trigonal SrCuO6I (P312, no. 149)
functional: r²SCAN
remark: doubtful
hole effective mass mh* harmonically averaged over directions: 4.316 m0

tetragonal Nb2Co2GaAs (I-42d, no. 122)
functional: r²SCAN
hole effective mass mh* harmonically averaged over directions: 0.435 m0

orthorhombic CsAu2P (Cmcm, no. 63)
functional: BLYP
hole effective mass mh* harmonically averaged over directions: 0.607 m0

trigonal SiGeBi2Te6 (P31m, no. 157)
functional: HSE06+D3(BJ)
hole effective mass mh* harmonically averaged over directions: 0.248 m0
excess enthalpy over a mechanical mixture of P-31m SiBiTe3 and P-31m GeBiTe3: 0.640 meV/atom

Hg2AlGa3Se4Te4 (C2)
functional: GAM
hole effective mass mh* harmonically averaged over directions: 0.252 m0

trigonal Mg8TaNb3O18 (P3, no. 143)
functional: PBEsol
remark: doubtful
hole effective mass mh* harmonically averaged over directions: 2.990 m0

ZrSnSSe3 (Pm)
functional: r²SCAN
remark: doubtful
hole effective mass mh* harmonically averaged over directions: 0.421 m0

monoclinic Na6CrFeSi2C2O14 (Pm, no. 6)
functional: HISS
remark: not the ground state; doubtful
hole effective mass mh* harmonically averaged over directions: 1.685 m0

Al2Si2S5O (Cm)
functional: r²SCAN
hole effective mass mh* harmonically averaged over directions: 0.618 m0
Voigt–Reuss–Hill shear modulus: 51.97 GPa
VRH Young's modulus: 129.4 GPa
excess enthalpy over a mechanical mixture of P-31m AlSiO3 and P-31m AlSiS3: 75.40 meV/atom
Hill-averaged Poisson ratio: 0.245
polycrystalline longitudinal elastic wave velocity vl: 7.540 km s⁻¹

triclinic Sn4RuP4 (P1, no. 1)
functional: r²SCAN
hole effective mass mh* harmonically averaged over directions: 1.006 m0

AgSbS2 (P2/c)
functional: r²SCAN
hole effective mass mh* harmonically averaged over directions: 0.471 m0

Al5As2Sb3 (R3m)
functional: LDA
hole effective mass mh* harmonically averaged over directions: 0.212 m0

monoclinic La6AgAuO12 (C2/m, no. 12)
functional: SCAN+rVV10
remark: doubtful
hole effective mass mh* harmonically averaged over directions: 2.045 m0

trigonal Na2Ta2SeS3 (P3m1, no. 156)
functional: PBEsol
hole effective mass mh* harmonically averaged over directions: 0.641 m0
Voigt–Reuss–Hill shear modulus: 52.32 GPa
VRH Young's modulus: 129.4 GPa
elastic stiffness coefficient c11: 175.1 GPa
elastic stiffness coefficient c12: 47.99 GPa

monoclinic CdBe2Se2S (Cc, no. 9)
functional: MS0
hole effective mass mh* harmonically averaged over directions: 0.588 m0

tetragonal RbMgAs (P4/nmm, no. 129)
functional: PBEsol
hole effective mass mh* harmonically averaged over directions: 0.592 m0

tetragonal SrB2C2 (I4/mcm, no. 140)
functional: HLE17
hole effective mass mh* harmonically averaged over directions: 0.544 m0

cubic TiRuIrAl (F-43m, no. 216)
functional: r²SCAN+SOC
hole effective mass mh* harmonically averaged over directions: 0.243 m0

ScSbSeTe2 (C2/m), sheet, 1 layer
functional: rVV10
hole effective mass mh* harmonically averaged over directions: 0.501 m0

monoclinic USb2O6 (C2/m, no. 12), nanosheet, 1-layer-thick film
functional: r²SCAN+D3(BJ)
hole effective mass mh* harmonically averaged over directions: 2.159 m0

triclinic Be2Ge2PSb2As (P1, no. 1)
functional: r²SCAN
hole effective mass mh* harmonically averaged over directions: 0.150 m0
Voigt–Reuss–Hill shear modulus: 50.94 GPa
VRH Young's modulus: 122.8 GPa
excess enthalpy over a mechanical mixture of C2 Be2Ge2PAs3 and C2 Be2Ge2PSb3: 6.739 meV/atom
Hill-averaged Poisson ratio: 0.205
polycrystalline longitudinal elastic wave velocity vl: 5.304 km s⁻¹

Sb2S3 (P-1), sheet, 1 layer
functional: LDA
hole effective mass mh* harmonically averaged over directions: 1.082 m0

monoclinic CsTiTe2 (C2/c, no. 15)
functional: r²SCAN
remark: doubtful
hole effective mass mh* harmonically averaged over directions: 4.410 m0

tetragonal ThNAt (P4/nmm, no. 129), nanosheet, 1-layer-thick film
functional: MS0
hole effective mass mh* harmonically averaged over directions: 0.411 m0